Computed values

rev-vdW-DF2 predicts that 1T-HfS2 (P-3m1) has a formation energy from the elements of -1.6 eV/atom.
DFT-r2SCAN gives K2NiF4-type Ca2GeO4 (#139) a formation energy from the elements of -2.7 eV/atom.
DFT-r2SCAN gives MgPdAu4 (C2/m) a formation energy from the elements of -0.3 eV/atom.
DFT-r2SCAN predicts that Sc17IrMo3O36 (P1) has a formation energy from the elements of -3.3 eV/atom.